First-principles data

Compound & Space group & System & Theory & Remark & Result \\
\hline
P-3m1 SrMg2Sb2(0001) on F-43m CdTe(111)B & - & - & r2SCAN+rVV10 with HSE06 band edges & - & VBO (SrMg$_2$Sb$_2$ relative to CdTe) 0.739 eV; CBO (SrMg$_2$Sb$_2$ relative to CdTe) 0.743 eV \\
Nb2GaC MAX phase & P63/mmc & reaction: uptake_O2 & the RPA on a reaction (on r2SCAN's orbitals) & - & RPA energy released on O$_2$ uptake 7.23 eV per molecule \\
orthorhombic KO(010) on cubic CaSe(100) & - & - & r2SCAN+rVV10 & - & work of separation 0.491 J m⁻²; minimum distance across the interface d$_{min}$ 2.32 angstrom; interface dipole potential step ΔV -2.86 eV \\
face-centered cubic Ag(111)/tetragonal CuAlSe$_2$(103) interface & - & - & r2SCAN+rVV10 with HSE06 band edges & this method failed a lab check: a barrier's change between two metals on one substrate & φ$_{Bn}$ 1.32 eV; φ$_{Bp}$ 0.989 eV \\
orthorhombic Ca$_2$Ge(001) on rhombohedral Al$_2$O$_3$(01$\bar{1}$2) & - & - & r2SCAN+rVV10 & - & work of separation 1.13 J m⁻²; minimum distance across the interface d$_{min}$ 2.33 angstrom; interface dipole potential step ΔV -0.332 eV \\
AlF$_3$(10$\bar{1}$0)–CuPd(110) interface & - & - & r2SCAN+rVV10 & this method failed a lab check: a work of adhesion's change between two substrates & work of separation 0.250 J m⁻²; work of adhesion (capped at twice the metal surface energy) 0.246 J m⁻²; θ$_c$ 151 deg \\
BiSc4Te3 & P-3m1 & - & r2SCAN+rVV10 & - & ρ 6.26 g/cm^3; E$_{compound}$ − E$_{competing}$ phases 14 meV atom⁻¹; crystal binding energy relative to isolated atoms 4.60 eV atom⁻¹; electronic density of states at the Fermi level N(E$_F$) 0.55 per eV per atom \\
tetragonal HfO$_2$(100) on cubic ScNiSb(110) & - & - & r2SCAN+rVV10 & - & work of separation 1.88 J m⁻²; minimum distance across the interface d$_{min}$ 2.00 angstrom; interface dipole potential step ΔV -2.01 eV \\
marcasite-type CuSe$_2$(010) on tetragonal RbAgO(110), coincidence cell 3 & - & - & r2SCAN+rVV10 & - & minimum distance across the interface d$_{min}$ 3.17 angstrom; interface dipole potential step ΔV 1.86 eV \\
cubic NbN(100)/orthorhombic CaSO$_4$(010) interface & - & - & r2SCAN+rVV10 with HSE06 band edges & this method failed a lab check: a barrier's change between two metals on one substrate & φ$_{Bn}$ 2.17 eV; φ$_{Bp}$ 6.05 eV \\
tetragonal Zr$_3$Si(110)/M'-GdTaO$_4$(001) interface & - & - & r2SCAN+rVV10 with HSE06 band edges & this method failed a lab check: a barrier's change between two metals on one substrate; 4f levels left out & φ$_{Bn}$ 0.763 eV; φ$_{Bp}$ 4.84 eV \\
AlN$_3$Ti$_4$ & P6$_3$/mmc, no. 194 & - & r2SCAN & - & reaction exothermicity with solid nickel 0.75 eV per Ni atom; first-stage gravimetric Ni uptake capacity 17.5 % \\